Within r²SCAN, spinel Ga2ZnO4 [Fd-3m] is found to have a volume of 10.4 Å³/atom.
Within r2SCAN+rVV10, Sn at the Fe position (Sn_Fe) in CuAl2-type FeGe2 (1 out of 8) is found to have a density of states within about 0.4 eV of the Fermi level of 0.420 states/eV per atom, a spin polarisation near the Fermi level of 0.16 %, a net spin moment of the cell of 12.8 μB and a largest spin moment on one atom of 2.444 μB.
Within EAM (force field), the Ti-Ta-Cu compound Ti2TaCu6 [P6/mmm] is found to have an elastic constant C44 of 28.05 GPa, a Poisson's ratio (Hill average) of 0.328, a longitudinal speed of sound in a polycrystal of 4.570 km/s, a transverse speed of sound in a polycrystal of 2.313 km/s and an elastic Debye temperature of 321.1 K.
A (11-20) slab of Ru-Cu-Zn compound RuCuZn2 [R-3m] (thickness t = 13.4 Å) was studied in SevenNet-l3i5 (machine-learned potential), where its surface energy equals 1.56 J/m2.
Within r²SCAN, a neutral K vacancy (V_K) in HfK2PoO6 [Fm-3m] (30-atom supercell) is found to have a mean outward shift of the defect site's first shell of neighbours of 0.040 Å and a largest shift of a host atom of 0.062 Å.
The (001) surface of VMo2 [I4/mmm] (4.6 Å film) was studied in DFT-LDA (remark: doubtful), where its work function equals 4.29 eV.
the scandium gallium aluminum nitride ScGa3Al3N7 [R3m] was studied in r²SCAN, where its lattice constant a equals 2.964 Å and its lattice constant c equals 50.69 Å.
A (110) slab of Rh-Ni-Al compound Rh2NiAl [Fm-3m] (thickness t = 6.2 Å) was studied in DFT-LDA, where its work function equals 5.04 eV.
Within HSE12s, a (11-20) slab of Au-In-Bi compound AuInBi [P6_3mc] (thickness t = 9.0 Å) is found to have a density of states within about 0.2 eV of the Fermi level of 0.286 states/eV per atom.
Within vdW-DF2, D022 Ni3Ta [I4/mmm] is found to have a density of states within about 0.2 eV of the Fermi level of 0.361 states/eV per atom and a mean Fermi velocity of 4.561 10⁵ m/s.
Within r²SCAN, the silver aluminum selenide AgAlSe2 [Pna2_1] is found to have a mean electron mass of 0.16 m_e.
Within HISS, AgSrTeF(100) surface [P4/nmm] (thickness t = 6.4 Å) (remark: doubtful: it includes the strain energy of another functional's geometry) is found to have a surface energy of 0.57 J/m2.
Neutral Br on the Bi site (Br_Bi) in barium calcium bismuth bromide BaCaBiBr [R-3m] (32-atom supercell) was studied in WC (remark: doubtful: a missing or small moment may come from starting with too little spin, or none), where its net spin moment of the cell equals 0.221 μB and its largest spin moment on one atom equals 0.038 μB.
Pb at the Sn position (Pb_Sn) in Sn2Be2P3As [C2] (1 out of 12) was studied in r2SCAN+SOC (remark: doubtful: it includes the strain energy of another functional's geometry), where its substitution energy equals 0.80 eV.
A neutral Ba vacancy (V_Ba) in Ba-Sr-Pd-Sn compound Ba2SrPd4Sn3 [P-4m2] (30-atom supercell) was studied in HSE, where its density of states within about 0.4 eV of the Fermi level equals 0.447 states/eV per atom.
Within MACE-MPA-0+D3(BJ) (machine-learned potential), a (100) slab of indium gallium aluminum oxide InGaAl2O6 [C2/c] (thickness t = 8.0 Å) is found to have a surface energy of 0.54 J/m2.
Within r²SCAN, a (11-20) slab of Ag-In-Al compound Ag6InAl [R-3] (thickness t = 11.5 Å) is found to have a density of states within about 0.2 eV of the Fermi level of 0.262 states/eV per atom.
the tantalum niobium carbide TaNbC2 [R3m] was studied in GGA-PBEsol, where its elastic constant C33 equals 676.1 GPa, its elastic constant C44 equals 217.6 GPa, its Poisson's ratio (Hill average) equals 0.226, its longitudinal speed of sound in a polycrystal equals 7.422 km/s, its transverse speed of sound in a polycrystal equals 4.418 km/s and its elastic Debye temperature equals 651.2 K.
Within rev-vdW-DF2, a neutral Ti vacancy (V_Ti) in Ti2Hf2C3N [R-3m] (32-atom supercell) is found to have a density of states within about 0.4 eV of the Fermi level of 0.220 states/eV per atom.
the La-Ru-Co compound La2Ru3Co [R-3m] was studied in WC, where its density of states within about 0.4 eV of the Fermi level equals 1.353 states/eV per atom, its spin polarisation near the Fermi level equals -24.79 % and its largest spin moment on one atom equals 0.862 μB.
Within HSE06+D3, a free-standing 2D crystal of magnesium nickel bromide Mg2NiBr6 [C2/m] (thickness of 2 layers) is found to have a cleavage energy of 0.16 J/m2.
Al2Cs2P2S(010) surface [C2/m] (thickness t = 9.9 Å) was studied in DFT-LDA (remark: doubtful: it includes the strain energy of another functional's geometry), where its surface energy equals 0.55 J/m2.
A (10-10) slab of Nb-Rh-Al compound Nb2RhAl3 [P6_3/mmc] (thickness t = 9.0 Å) was studied in GGA-PBEsol, where its surface energy equals 2.06 J/m2.
Within HSEsol, Ba at the Sr position (Ba_Sr) (site 1 of 2) in lithium strontium ruthenium oxide LiSr3Ru2O9 [P-3] (1 out of 9) is found to have a density of states within about 0.4 eV of the Fermi level of 0.407 states/eV per atom.